Formula  Space group  System  Method  Remark  Result
clean Ag(100) surface after uptake of 6.0 Br atoms/nm²  -  1.33 nm² cell  r²SCAN+rVV10  -  no. of broken back bonds (whole cell) 0.0
C1 Si1  P63mc  O substituting for C at the 30° C-core basal Shockley partial, 4H polytype, Burgers vector 1/3⟨1-100⟩, line along ⟨11-20⟩, glide plane (0001), core structure: glide set, with its core atoms paired along the line, one defect per 12.3 Å of line  dielectric-dependent r²SCAN hybrid on r²SCAN geometries  the same calculation in r2SCAN missed its lab check in Si  Eb to the dislocation (Eb > 0 attractive), EF at midgap, q_core = 0, q_bulk = +2 3.77 eV
Hf1 N1  Fm-3m  Mo_Hf  DFT-r2SCAN  not checked against measurements  defect formation energy of dissolved Mo, chemical potentials fixed by bulk Mo and bulk Hf 2.71 eV
dissociative attachment process e + MoCl5 → Cl + MoCl4⁻ in the gas phase  -  -  ωB97M-V//ωB97X-D3(BJ)  not checked against measurements  thermochemical threshold at 0 K -1.24 eV
elementary step AlF2I* → AlF2* + I* at the Al/Ir-terminated (110) surface of IrAl  -  -  harmonic transition-state theory on RPBE//rev-vdW-DF2  a pose with a barely broken bond is lower; DFT didn't follow the whole path  log10 of the forward rate constant in s⁻¹ at 200 °C 12.0; log10 of the forward rate constant in s⁻¹ at 300 °C 12.1; log10 of the forward rate constant in s⁻¹ at 400 °C 12.1
gas-phase dissociative electron attachment e⁻ + MoCpCl2 → MoCpCl⁻ + Cl  -  -  ωB97M-V//ωB97X-D3(BJ)  not checked against measurements  thermochemical threshold at 0 K 2.98 eV
gaseous Rh(acac)(CO)  -  acac: acetylacetonate  PBE0-D3(BJ)//ωB97X-D3(BJ)  -  ΔE(singlet → triplet) 36.0 kJ mol⁻¹
Mo in place of one Si atom 4.5 Å below the Si-terminated CoSi2(111) surface  -  -  RPBE on rescaled rev-vdW-DF2 geometries  the same calculation in rev-vdW-DF2 missed its lab check on pure metals; the thin clean slab is slightly more stable with its upper planes slid  substitution energy of Mo for Si relative to bulk Mo and bulk Si 0.51 eV; segregation energy relative to the equivalent site 6.1 Å below the surface (negative if this site is favored) 0.02 eV
freestanding HfO2 membrane with (110) faces and 8 cation layers, derived from the polar oIII polymorph (Pca2_1)  -  polar axis c, with 1 × (3 O replaced by 2 N) on each face per 36 Å² cell  r²SCAN+rVV10  not checked against measurements  average metal–nitrogen bond distance for surface N bonded to 3 cations 2.13 Å; average Bader charge of 3-fold coordinated surface N -1.77 e; average metal–oxygen bond distance for surface O bonded to 3 cations 2.10 Å; average Bader charge of 3-fold coordinated surface O -1.31 e
fluorite CaF2  -  S_F, in the growth that favours it most, with chemical potentials relative to the elements of 0 eV for S and -3.91 eV for F  r²SCAN with HSE06 band edges  not checked against measurements  formation energy at the VBM for charge state +2 -2.69 eV; formation energy at the VBM for charge state +1 -0.08 eV; formation energy at the VBM for charge state 0 3.58 eV; formation energy at the VBM for charge state -1 8.41 eV; energy of defect formation with the Fermi level at the gap centre 3.58 eV
Au2HfAl  Fm-3m  r2SCAN structure  r²SCAN+SOC + Boltzmann transport with a constant mean free path  the same calculation in r2SCAN missed its lab check; the lattice has imaginary phonons at 295 K in one or more functionals  single-band carrier concentration at 295 K from the absolute value of the mean RH 1.66 ×10²² cm⁻³; Hall mobility μH at 295 K per nanometer of mean free path 2.75 cm²/(V s)
electron-induced heterolytic cleavage SnF3I → SnF2I⁺ + F⁻ in the gas phase  -  -  CCSD(T)//ωB97X-D3(BJ)  not checked against measurements  thermochemical threshold at 0 K 10.19 eV
amorphous InGaZnO_x (In/Ga/Zn molar ratio 1/3/2)  -  O atom (bonded to 2 Ga and 1 Zn at 1.80 to 1.92 Å), defect-free, quenched sample 2  r²SCAN with semicore states  such values missed their lab check; a learned potential made the glass  electric quadrupole coupling constant C_Q of the O-17 nucleus 5.39 MHz
wurtzite-type AlN with scandium substituted on 50% of the cation sites  -  (0001) film at 0% biaxial strain, one quasi-random Al24Sc24N48 cell, uniform polarization reversal through the layered hexagonal structure  HSE06 on r²SCAN+rVV10 geometries  not checked against measurements  ferroelectric switching energy barrier 77.0 meV per formula unit
non-polar orthorhombic (Pbcn) HfO2 with Ce on 6.25% of the cation sites, with the dopants filling adjacent cation planes in turn, normal to the polar phase's b axis  -  stress-free, Hf30Ce2O64 cell  DFT (LDA)  not checked against measurements  energy above the polar orthorhombic phase (Pca2_1) 119.3 meV per formula unit
w-AlN  -  P_N  DFT-r2SCAN  this charge state isn't settled  Bader charge of the P atom in charge state +6 2.05 e; Bader charge of the P atom in charge state +3 -0.54 e; Bader charge of the P atom in charge state +1 -1.88 e; Bader charge of the P atom in charge state 0 -2.37 e
amorphous form of InGaZnO4  -  Ga atom (neighbours O at 1.79, 1.85, 1.86 and 1.89 Å; nearest metal Zn at 2.83 Å; 3.77 Å from the defect) at interstitial H (charge +1; as a hydroxyl; nearest metals Ga at 2.4 Å, Zn at 2.4 Å, Zn at 2.5 Å, Zn at 2.8 Å and Ga at 2.9 Å)  DFT-r2SCAN  not checked against measurements; a learned potential made the glass; without the cell's charged background, about 0.2 eV higher per unit of positive charge; with the core hole its sign may differ  initial-state Ga 1s core-level shift (CLS) from the mean Ga binding energy in the defect-free film 0.38 eV; Ga 1s binding energy shift in the initial-state approximation, relative to the same atom without the defect 0.26 eV
anatase TiO2  I41/amd  Al on Ti's site, in its lowest form at each charge  DFT-HSE06  not checked against measurements  relaxation volume (charge state -1, electron reservoir at the VBM) -3.5 Å³; relaxation volume (charge state -1, electron reservoir at the CBM) -3.3 Å³; ∂E^f/∂ε_biax, (001) plane, tensile ε > 0, q = -1, EF = VBM -15 meV/%; dE_f/dε (uniaxial stress ∥ [100], tensile ε > 0, q = -1, EF = E_VBM) -6 meV/%
an N dangling bond (backed by two Si) near the interface of SiO2 on Si3N4 (model 2)  -  1.2 Å into the amorphous Si3N4 from interface 2  DFT-HSE06  one site in one model  total spin magnetic moment (q = +1) 0.00 μB; shortest bond length of the N atom, to N, charge state +1 1.702 Å; Q(N) from IAO analysis, charge state +1 -0.70 e
pristine GaN(10-10)  -  etch step *Ga + *NH2 + HF(g) → *Ga-F + NH3(g) (HF turning NH2 into NH3; once the site has reacted with 2 HF), 0.99 nm² cell  RPBE//r²SCAN+rVV10  not checked against measurements; a better way to the gas may need less  E_des of the gaseous product 0.92 eV
a (111) superlattice of perovskite SrTiO3 and SrZrO3  -  3 and 1 cation planes in turn, stress-free, space group P-1, pseudocubic axes a ≤ b ≤ c  DFT-PBEsol  the same calculation in PBEsol on the r2SCAN+rVV10 structure missed its lab check  optical relative permittivity parallel to a 5.82; optical dielectric constant along the b axis 5.78; high-frequency dielectric constant along c 5.82
dissociation of adsorbed N2H4 into 2 adsorbed NH2 on Mo(110) at a Cl precoverage of 8.9 nm⁻²  -  1.12 nm² cell  r²SCAN+rVV10//rev-vdW-DF2  the same calculation in rev-vdW-DF2 missed its lab check on clean surfaces' barriers; the layer rearranges into a higher form than its reference, and a lower one may exist; any barrier to entering the layer is left out  ETS relative to the gas-phase reactant 0.26 eV
aqueous deprotonation reaction [Al(C6H4O2)(H2O)4]⁺ → [Al(C6H4O2)(OH)(H2O)3] + H⁺  -  ligand, in any protonation state: catecholate  r²SCAN-D4/SMD//B3LYP-D4 with 12 explicit outer waters  the same calculation in ωB97M-V/SMD missed its lab check; the method's mean absolute error on like measurements is 2.6 log units  −log Ka at 25 °C 2.9
diamond cubic Si  -  Pt_Si–C_i, charge -1, spin 1/2, about Cs symmetry, nucleus: Si with 4 Si at 2.30 to 2.36 Å, 3.36 Å from the atom with the most spin, mean of 2 alike  DFT-HSE06  the isotropic part lacks core polarization  ²⁹Si a_iso -25.4 MHz; anisotropic HF interaction constant b for ²⁹Si (defined by A∥ = a + 2b) -3.49 MHz
amorphous In-Zn mixed oxide with a molar In-to-Zn ratio of 2:1  -  O atom (neighbours Zn at 1.99 Å (which has 4 O), In at 2.10 Å (5 O), In at 2.15 Å (5 O)), defect-free, quenched sample 1  LAK ΔSCF on r²SCAN geometries  not checked against measurements; a learned potential made the glass  O 1s core-level shift (CLS) from the mean O binding energy in the pristine film -0.02 eV
Ni  Fm-3m  Ag_Ni at the 1/2⟨110⟩ edge dislocation, Burgers vector 1/2⟨110⟩, line along ⟨112⟩, glide plane (111), one defect per 8.7 Å of line  r²SCAN on RPBE geometries  this method missed its lab check  defect–dislocation interaction energy, with attraction counted as positive 0.61 eV
perovskite BaTiO3 with 1 Ga for Ti and 1 Nb for Ti in 8 formula units  -  lowest arrangement found, stress-free, space group Cm, pseudocubic axes a ≤ b ≤ c  DFT-PBEsol  the same calculation in PBEsol on the r2SCAN+rVV10 structure missed its lab check  optical relative permittivity parallel to a 5.90; optical dielectric constant along the b axis 5.90; high-frequency dielectric constant along c 5.76
interstitial O2 molecule in amorphous In-Ga-Zn oxide (In:Ga:Zn = 3:1:2)  -  at a site beside a void where it rests at charge 0 as a triplet O2 molecule, with O bonded to In at 2.59 Å, and O bonded to no metal  HSE06 (relaxed in HSE06)  a learned potential made the glass; not checked against measurements, and a related check on crystals missed; one site in one model  trap depth Ec − Et (0/2−) 0.32 eV; trap depth Ec − Et (0/1−) 0.46 eV; trap depth Ec − Et (1−/2−) 0.18 eV
cyclic adsorbate cyclo[CH(O)CHCHCHCH] on a Rh(111) slab  -  -  RPBE//rev-vdW-DF2  the same calculation in rev-vdW-DF2 missed its lab check  formation energy relative to H2O(g), CH4(g) and H2(g) 7.11 eV
amorphous Ga-Zn oxide (Ga:Zn = 1:5)  -  Zn atom (bonded to 4 O; 2.81 Å from the defect) at interstitial H (charge +1; as a hydroxyl; nearest metals Zn at 2.4 Å, Zn at 2.4 Å, Zn at 2.6 Å, Zn at 2.8 Å and Zn at 2.8 Å)  DFT-r2SCAN  not checked against measurements; a learned potential made the glass; includes a lasting rearrangement of the glass; without the cell's charged background, about 0.2 eV higher per unit of positive charge; with the core hole its sign may differ  initial-state Zn 1s core-level shift (CLS) from the mean Zn binding energy in the defect-free film -0.15 eV; Zn 1s binding energy shift in the initial-state approximation, relative to the same atom without the defect -0.02 eV
Lu2 Pt1  Pnma  r2SCAN structure, axes b < a < c  DFT-r2SCAN  -  a-axis ρ₀λ figure of merit in the constant-mean-free-path approximation 41.2 ×10⁻¹⁶ Ω m²; ρ₀λ product along b (constant mean free path approximation) 15.2 ×10⁻¹⁶ Ω m²; resistivity–mean free path product for transport along c, constant-λ approximation 22.6 ×10⁻¹⁶ Ω m²; resistivity × mean free path (constant MFP, based on direction-averaged conductivity) 22.3 ×10⁻¹⁶ Ω m²
reaction of adsorbed Nb(CH3)2 with adsorbed H to form adsorbed Nb(CH3) and adsorbed CH4 on the Si-terminated (10-12) facet of NbSi2  -  -  optB88-vdW//rev-vdW-DF2  the same calculation in rev-vdW-DF2 missed its lab check; a bond is so stretched that an adsorbate may be little more than its pieces; the surface itself rearranges; the saddle is only one stage's, and another may be higher; the path may not begin at the reactant's pose; DFT didn't follow the whole path  Ea relative to separately adsorbed reactants 0.84 eV